At the MS-B86bl level, orthorhombic zirconium aluminum nitride (ZrAl2N) (Cmmm, No. 65) (on the lattice of ZrTi2N) shows a density of states within about 0.2 eV of the Fermi level of 0.530 states/eV per atom and a mean Fermi velocity of 4.823 10⁵ m/s.
According to TM, trigonal BaIrGeO6 (P312, No. 149) has a density of states within about 0.2 eV of the Fermi level of 0.344 states/eV per atom, a spin polarisation near the Fermi level of 56.60 % and a largest spin moment on one atom of 1.401 μB.
At the optB88-vdW level, orthorhombic ZrNbSiGe (Pmmm, No. 47) (+1% biaxial strain in the (100) plane) shows a density of states within about 0.2 eV of the Fermi level of 0.581 states/eV per atom and a mean Fermi velocity of 5.230 10⁵ m/s.
At the DFT-r2SCAN level, cubic BaPdZn3 intermetallic (Pm-3m, No. 221) (at 6 GPa) shows a density of states within about 0.2 eV of the Fermi level of 0.450 states/eV per atom.